Pd₅HgAs [P4/mmm], r2SCAN lattice parameters and atomic positions | r2SCAN with spin–orbit coupling | ⟨v_F⟩: 6.98 ×10⁵ m/s
ScNiSi₃ [Cmmm], r2SCAN-relaxed structure, c < a < b | LAK | ⟨v_F⟩: 7.07 ×10⁵ m/s
AuTl₂ [I4/mcm], r2SCAN lattice parameters and atomic positions | r2SCAN | ⟨v_F⟩: 9.60 ×10⁵ m/s
V₃CAs [Cmcm], r2SCAN-relaxed structure, a < c < b | HSE06 | ⟨v_F⟩: 4.04 ×10⁵ m/s
CaGaN [P4/nmm], r2SCAN lattice parameters and atomic positions | LAK | ⟨v_F⟩: 9.45 ×10⁵ m/s
CaNi₂As₂ [I4/mmm], r2SCAN lattice parameters and atomic positions | HSE06 | ⟨v_F⟩: 7.66 ×10⁵ m/s
La3Pd4Zn4 [Immm], r2SCAN structure, axes a < b < c | r2SCAN | ⟨v_F⟩: 4.91 ×10⁵ m/s
CaCu5-type LaCu₅ [P6/mmm], r2SCAN lattice parameters and atomic positions | LAK | ⟨v_F⟩: 5.38 ×10⁵ m/s
Hf₅Sn₃ [P6₃/mcm], r2SCAN lattice parameters and atomic positions | r2SCAN | ⟨v_F⟩: 3.87 ×10⁵ m/s
TlCu₄Se₃ [P4/mmm], r2SCAN lattice parameters and atomic positions | PBEsol | ⟨v_F⟩: 3.71 ×10⁵ m/s
Ta₂Co [I4/mcm], r2SCAN lattice parameters and atomic positions | LAK | ⟨v_F⟩: 3.21 ×10⁵ m/s
LaB₆ [Pm3̄m], r2SCAN lattice parameters and atomic positions | LAK | ⟨v_F⟩: 10.7 ×10⁵ m/s